Calculated properties

* orthorhombic Mo2WGaLiO8 (space group Cmc21): hybrid DFT (HSE06) calculated band gap 2.62 eV
* tetragonal magnesium orthogermanate (Mg2GeO4) (space group I-42d): hybrid DFT (HSE06) calculated band gap 5.16 eV [experimental value: Mg2GeO4 (spinel, Fd-3m): optical gap 5.1 eV (film, spectroscopic ellipsometry)]
* tetragonal ScHS (space group I41md): hybrid DFT (HSE06) calculated band gap 2.77 eV
* tetragonal PtRb2C2 (space group P4122): hybrid DFT (HSE06) calculated band gap 1.74 eV
* rhombohedral InYN2 (space group R-3m): hybrid DFT (HSE06) calculated band gap 2.69 eV
* TlCuZrSe3 (space group Cmcm): r2SCAN+rVV10 calculated band gap 0.53 eV
* MnAl3Sb3Se (space group R3m): hybrid DFT (HSE06) calculated band gap 1.67 eV
* Ba4HfAs4 (space group P-43n): hybrid DFT (HSE06) calculated band gap 1.73 eV
* tetragonal ordered Mg0.5Zn0.5Se (space group P-4m2): G0W0 with spin-orbit coupling calculated band gap 3.46 eV
* tetragonal Mo2VTi2 (space group I4/mmm): DFT (r2SCAN) calculated band gap 0.00 eV
* rhombohedral K3NaCaC3N6 (space group R-3m): hybrid DFT (HSE06) calculated band gap 4.75 eV
* monoclinic lithium trifluoroberyllate (LiBeF3) (space group C2/c): hybrid DFT (HSE06) calculated band gap 10.65 eV
* rhombohedral AlCo3O6 (space group R3): DFT (r2SCAN) calculated band gap 1.57 eV
* orthorhombic ThSc2O4 (space group Cmcm): DFT (r2SCAN) calculated band gap 0.00 eV
* rhombohedral RuFe3O6 (space group R3): hybrid DFT (HSE06) calculated band gap 1.48 eV
* monoclinic AlBeF5 (space group C2/c): DD-RSH-CAM calculated band gap 15.76 eV
* chalcopyrite silver thioaluminate: hybrid DFT (HSE06) calculated band gap 3.14 eV [experimental value: band gap 3.13 eV (chalcopyrite)]
* orthorhombic SnHfO4 (space group Pmc21): PBE0 calculated band gap 5.16 eV
* rhombohedral B3AsSe2 (space group R3m): hybrid DFT (HSE06) calculated band gap 1.89 eV
* trigonal Mg6Se7 (space group P-3m1): r2SCAN+rVV10 calculated band gap 1.54 eV
* orthorhombic BiInCs3As (space group Ima2): hybrid DFT (HSE06) calculated band gap 0.89 eV
* hexagonal Ir3LaSiB (space group P-6m2): DFT (r2SCAN) calculated band gap 0.00 eV
* monoclinic Ca2OBr2 (space group P21/m): hybrid DFT (HSE06) calculated band gap 5.32 eV
* Er15Ga2Si14 (space group Immm): r2SCAN+rVV10 (remark: 4f levels left out) calculated band gap 0.00 eV